Calculated properties

Compound & Symmetry & Case & Theory & Volume [Å³ per atom] \\
\hline
AuAgO₈Br₂ & #160 & P = 3 GPa & DFT (LDA) & 16 \\